At the DFT-r2SCAN level, BaSn$_{5}$ (P6/mmm) shows a shear modulus of elasticity of 15 GPa and a tensile modulus of 39 GPa. According to DFT-r2SCAN, CsSb2F7 (C2/c) has a shear modulus of elasticity of 10 GPa and a tensile modulus of 24 GPa. At the r2SCAN+rVV10 level, Ce$_{2}$K$_{2}$S$_{5}$ (Cmce) shows a shear modulus of elasticity of 23 GPa and a tensile modulus of 58 GPa. According to r2SCAN+rVV10, TlLaTiO4 (P4/nmm) has a shear modulus of elasticity of 24 GPa and a tensile modulus of 66 GPa. At the DFT-r2SCAN level, O$_{3}$VYb (Pnma) shows a shear modulus of elasticity of 85 GPa and a tensile modulus of 223 GPa. According to DFT-r2SCAN, AgLa$_{4}$Te$_{3}$ (Pm$\bar{3}$m) has a shear modulus of elasticity of 23 GPa and a tensile modulus of 61 GPa. At the r2SCAN+U level, CaCoGeO4 (Pnma) shows a shear modulus of elasticity of 48 GPa and a tensile modulus of 125 GPa. At the DFT-r2SCAN level, C54 TiSi2 (Fddd) shows a shear modulus of elasticity of 123 GPa and a tensile modulus of 290 GPa. Measurements on it find a shear modulus of 115 GPa and a Young's modulus of 264 GPa (293 K). According to r2SCAN+rVV10, corundum-type indium sesquioxide (R$\bar{3}$c) has a shear modulus of elasticity of 69 GPa and a tensile modulus of 183 GPa. In experiments on In2O3 (phase not stated), the Young's modulus is 160.03 GPa (film, 298 K, crystallised by plasma bombardment at -800 V bias, on glass, 30 nm indentation depth, nanoindentation). According to r2SCAN+U, MnTiO$_{3}$ (manganese(II) titanate) (R3c) has a shear modulus of elasticity of 76 GPa and a tensile modulus of 198 GPa. At the DFT-r2SCAN level, Ge$_{5}$Te$_{6}$ (R$\bar{3}$m) shows a shear modulus of elasticity of 8 GPa and a tensile modulus of 23 GPa. At the DFT-r2SCAN level, InK$_{3}$Sb$_{2}$ (Ibam) shows a shear modulus of elasticity of 7 GPa and a tensile modulus of 19 GPa.